Q: What does DFT-PBEsol give for NiAg$_{5}$ (Cmmm) (+1.5% biaxial strain in the (001) plane) (remark: without LO-TO splitting)?
A: The highest optical phonon frequency at Γ is 195 cm-1.

Task: estimate the DFT-PBEsol result for Cu4SnGeS6 (Cm) (+3% biaxial strain in the (100) plane).
Answer: energy difference ΔE with respect to the unstrained lattice 15.68 meV/atom and average in-plane stress (tensile positive) 4.322 GPa

Q: What does SevenNet-l3i5 (machine-learned potential) give for TiVTaC$_{3}$ (Imm2) (remark: without LO-TO splitting)?
A: The highest optical phonon frequency at Γ is 685 cm-1.

Q: What does MACE-MPA-0 (machine-learned potential) give for PbSn$_{4}$O$_{9}$ (C2)?
A: The formation energy from the elements is -1.61 eV atom⁻¹.

Q: What does DFT-HSE06 give for ordered Hf$_{0.5}$Zr$_{0.5}$Rh$_{2}$ (F$\bar{4}$3m)?
A: The calculated energy band gap is 0.00 eV.

Q: What does HISS give for L12 HfIr$_{3}$ (+0.75% shear strain between [001] and [110]) (remark: without LO-TO splitting)?
A: The highest optical phonon frequency at Γ is 188 cm-1.

Q: What does AM05 give for HfZrMoCu (F$\bar{4}$3m) (on the lattice of HfZrMoIr)?
A: The density of states within about 0.2 eV of the Fermi energy is 0.720 states/eV per atom and the average Fermi velocity is 4.119 10⁵ m/s.

Q: What does DFT-HSE06 give for MoRu$_{2}$Ni (P$\bar{6}$m2) (at 3 GPa)?
A: The volume is 13.1 Å3/atom.